Simulation summary

Compound	Functional	Energy difference ΔE with respect to the starting configuration [eV]
Si: silicon with 3 O added, structure e5c5d4	r²SCAN	-0.49
HfO2: polar orthorhombic HfO2 with 1 N and 3 H added, and 1 O removed, in charge state −1, structure fcb5ae	PBEsol	-0.90